zinc telluride, F$_\text{i}$ diffusion, 1- charge state | CCSD(T) embedded in RPA+ (remark: this method missed its lab check) | 3D migration barrier: 0.96 eV
rhombohedral lanthanum aluminium oxide, Cl$_\text{i}$ diffusion, 1+ charge state | DFT-HSE06 | 3D migration barrier: 2.02 eV
Si, Ge migration by the interstitial mechanism, diamond-cubic, charge +2 | RPA+ on r2SCAN's orbitals (remark: In r2SCAN, at the highest saddle, a mostly empty level lies below the host's valence edge, so the defect may not quite hold this charge there; r2SCAN's gap at that k-point is only 0.28 eV in one structure, and the RPA is unsure at small gaps) | 3D migration barrier: 1.33 eV
orthorhombic disilicon dinitride oxide, H$_\text{i}$ diffusion, 1+ charge state | DFT-r2SCAN (remark: this method missed its lab check) | energy barrier to migration along [0 0 1]: 1.61 eV
wolframite-type scandium orthotantalate, O vacancy migration, ion charge: -2, path: the easiest | HSE06 on a learned potential's paths | migration barrier E$_{m}$: 1.21 eV
indium monophosphide, H$_\text{i}$ diffusion, 1+ charge state | CCSD(T) embedded in RPA+ | 3D migration barrier: 1.01 eV
Al2O3, Ru migration by the interstitial mechanism, corundum, charge +1, unpaired electrons: 1 | DFT-HSE06 (remark: this method missed its lab check) | barrier height for (0 0 1) in-plane migration: 2.83 eV
hexagonal boron nitride, Br$_\text{i}$ diffusion, 1+ charge state | DFT-r2SCAN (remark: this method missed its lab check) | barrier height for (0 0 1) in-plane migration: 0.18 eV
wolfram, vacancy-mediated Ta diffusion on the W sublattice | DFT-r2SCAN | 3D migration barrier: 1.90 eV | energy of the highest saddle point for an impurity jump: 1.61 eV | diffusivity activation energy E$_{A}$: 5.58 eV | formation energy of a vacancy: 3.67 eV | solute-vacancy binding energy (positive when binding is favorable): -0.01 eV [observed: W (phase not stated): activation energy of diffusion 139.9 kcal/mol (polycrystal, for Ta, 1578 to 2648 K, radiotracer)]
WC-type tantalum(III) nitride, vacancy-mediated W diffusion on the Ta sublattice | DFT-r2SCAN | migration energy (E$_{m}$) parallel to [0 0 1]: 3.96 eV | energy of the highest saddle point for an impurity jump: 2.14 eV | upper limit on E$_{mig}$ for 3D diffusion: 4.30 eV
bulk 2H-tungsten(IV) selenide, N$_\text{i}$ diffusion, neutral charge state, unpaired electrons: 1 | DFT-r2SCAN | migration energy for two-dimensional diffusion in the (0 0 1) plane: 2.17 eV | upper limit on E$_{mig}$ for 3D diffusion: 3.37 eV
anatase titanium(IV) oxide, vacancy-mediated Zr diffusion on the Ti sublattice, 4- charge state | RPA+ on HSE06's orbitals (remark: The r2SCAN search in 96 sites also met a path whose top is at only about 2.0 eV; In earlier runs, with structures that HSE06 relaxed itself, its barrier was 2.70 eV, so r2SCAN's may not suit this or the later methods; this method missed its lab check) | 3D migration barrier: 2.61 eV
gallium(III) antimonide, Ag$_\text{i}$ diffusion, 1+ charge state | DFT-HSE06 | 3D migration barrier: 0.27 eV
Si3N4, Ta migration by the interstitial mechanism, β-phase, charge +2, unpaired electrons: 3 | RPA+ on HSE06's orbitals (remark: this method missed its lab check) | energy barrier to migration along [0 0 1]: 1.83 eV
gallium monophosphide, Sn$_\text{i}$ diffusion, 2+ charge state | DFT-r2SCAN | 3D migration barrier: 1.29 eV
HfO2, La migration by the vacancy mechanism, polar orthorhombic, on Hf's site, paired with a vacancy of Hf, charge -5 | DFT-r2SCAN (remark: The r2SCAN search in 96 sites also met a path whose top is at only about 2.7 eV; this method missed its lab check) | barrier height for (0 1 0) in-plane migration: 3.16 eV